Calculated properties

Q: What does r²SCAN+SOC give for the (100) facet of Cu5Ge in C2/m (thickness t = 3.8 Å)?
A: The electronic density of states near the Fermi level (within about 0.2 eV) is 0.353 states/eV per atom.

Q: What does OFR2 give for RuTa4 in I4/m?
A: The electronic density of states near the Fermi level (within about 0.2 eV) is 0.627 states/eV per atom.

Q: What does HSE12 give for the (10-10) facet of Au6GeBi2 in P-3m1 (thickness t = 10.1 Å)?
A: The electronic density of states near the Fermi level (within about 0.2 eV) is 0.261 states/eV per atom.

Q: What does DFT-r2SCAN give for the (001) facet of Y2C in Fd-3m (thickness t = 5.1 Å)?
A: The electronic density of states near the Fermi level (within about 0.2 eV) is 0.638 states/eV per atom.